DFT results

formula & symmetry & case & functional & result & measured \\
\hline
LiNbO3-type PbZnO3 & R3c & - & r2SCANh & computed minimum direct band gap 1.05 eV; mass per unit volume 8.83 g/cm^3; formation energy with respect to competing phases 15 meV atom⁻¹ & - \\
FeAgCl6 & #11 & - & r2SCAN+U+rVV10 & cell volume per atom 22.9 Å³/atom & - \\
GaIn2MnO6 & #160 & double counting: following, kelvin: 600 & PBEsol+DMFT at 600 K, paramagnetic & PM-phase electronic gap within DMFT 1.0 eV; largest long-lived local moment along one axis in paramagnetic DMFT 3.8 μ_B; largest DMFT instantaneous local moment m_inst along the spin quantisation axis 3.93 μ_B & - \\
PdCdF6 & #148 & - & r²SCAN & mass per unit volume 5.11 g/cm^3; formation energy with respect to competing phases -79 meV atom⁻¹; cohesive energy 3.17 eV/atom & density 5.07 g/cm³ (LiSbF6 type, direct density measurement) \\